DFT results

CaZnF4(112)/Si(111) interface, lattice match 2 | r²SCAN+rVV10 with HSE06 band edges | valence offset (film less substrate) -4.65 eV | conduction offset (film less substrate) 2.06 eV
BeTe(110)/Ca4Bi2O(001) interface | r²SCAN+rVV10 with HSE06 band edges | valence offset (film less substrate) -2.02 eV | conduction offset (film less substrate) -0.563 eV
ZnF2(100)/LaP(100) interface, lattice match 2 | r²SCAN+rVV10 with HSE06 band edges | valence offset (film less substrate) -4.78 eV | conduction offset (film less substrate) 1.30 eV
NdB3O6(10-1)/Si(110) interface, lattice match 2 | r²SCAN+rVV10 with HSE06 band edges (remark: 4f levels left out) | valence offset (film less substrate) -3.24 eV | conduction offset (film less substrate) 3.09 eV
I-42d AgGaS2(101) on F-43m GaAs(110) | r²SCAN+rVV10 with HSE06 band edges | valence offset (film less substrate) -0.922 eV | conduction offset (film less substrate) 0.0430 eV
LaGaO3(110)/ZnSiO3(100) interface | r²SCAN+rVV10 with HSE06 band edges | valence offset (film less substrate) 0.401 eV | conduction offset (film less substrate) 0.355 eV
I4/mmm Tb2O2Te(101) on P63/mmc WSe2(0001), fit 2 | r²SCAN+rVV10 with HSE06 band edges (remark: 4f levels left out) | valence offset (film less substrate) 1.19 eV | conduction offset (film less substrate) 1.54 eV
SrN6(011)/CuInSe2(110) interface | r²SCAN+rVV10 with HSE06 band edges | valence offset (film less substrate) -2.21 eV | conduction offset (film less substrate) 1.97 eV
BaSnO3(100)/GaAs(100) interface, lattice match 2 | r²SCAN+rVV10 with HSE06 band edges | valence offset (film less substrate) -1.84 eV | conduction offset (film less substrate) -0.565 eV
monoclinic HfO2(10-1)/triclinic HfZrO4(101) [baddeleyite (-101)] interface | r²SCAN+rVV10 with HSE06 band edges | valence offset (film less substrate) -0.000349 eV | conduction offset (film less substrate) 0.297 eV
Gd2O3(110)/InGaSb2(112) [zincblende (110)] interface | r²SCAN+rVV10 with HSE06 band edges (remark: 4f levels left out) | valence offset (film less substrate) -2.36 eV | conduction offset (film less substrate) 2.92 eV
CaO2(001)/cubic CdS(110) interface | r²SCAN+rVV10 with HSE06 band edges | valence offset (film less substrate) -0.269 eV | conduction offset (film less substrate) 2.73 eV